Computed values

Formula  Symmetry  Functional  Result
ordered SmMg₁.₅Cd₀.₅  P3̄m1, trigonal  the free ion's multiplets  effective paramagnetic moment μ_eff of the isolated f-electron ion at room temperature 1.6 μB
Y₂H₃  F4̄3m, cubic  DFT (r2SCAN)  computed E_gap 0.00 eV
MnAsO₄·H₂O  C2/c, monoclinic  DFT-PBEsol  magnetic moment per atom 0.00 μB per atom
MnFe₃Ir₃Pd  C2/m, monoclinic  DFT (r2SCAN)  V/N 13.7 Å³/atom
alpha-CeAl₃  P6₃/mmc, hexagonal  DFT-PBE  ΔEf -0.41 eV atom⁻¹
MgNiGe₂O₆  C2/c, monoclinic  r²SCAN+U  density 4.98 g/cm³; decomposition energy ΔEd (compound minus competing phases) 13 meV atom⁻¹
monoclinic Na₂CoSiO₄  -  DFT-PBE  V/N 13.0 Å³/atom
MgH(BH₄)  F222, orthorhombic  hybrid DFT (HSE06)  computed E_gap 5.89 eV
Cs₃CuF₆  C2/m, monoclinic  DFT-PBE  ΔEf -2.27 eV atom⁻¹
Cs2CrF4  P21/c  r²SCAN+U+rVV10  V/N 21.2 Å³/atom
Li₃Fe₂InO₆  C2/m, monoclinic  r²SCAN+U  V/N 9.8 Å³/atom
LiAuI2  C2/m  r²SCAN+rVV10  V/N 30.6 Å³/atom
MgSiF₆  R3̄, rhombohedral  the Bethe-Salpeter equation (on r²SCAN's bands)  BSE binding energy of the lowest singlet exciton 1.937 eV; energy of the first bright exciton relative to the lowest singlet exciton 602 meV; total oscillator strength f_tot of the first bright exciton 1.81 per nm³; oscillator strength of the first bright exciton along its strongest polarization direction 2.7 per nm³
VBeB₄  Pmma, orthorhombic  DFT (r2SCAN)  density 3.65 g/cm³; E_coh 5.80 eV atom⁻¹; density of states at the Fermi energy 0.14 per eV per atom
Ta₄C₃O₂  R3̄m, rhombohedral  r²SCAN+rVV10  V/N 11.4 Å³/atom
Ti4H3  Pm-3m  DFT-PBE  density 4.44 g/cm³; decomposition energy ΔEd (compound minus competing phases) 61 meV atom⁻¹; E_coh 4.25 eV atom⁻¹; density of states at the Fermi energy 1.23 per eV per atom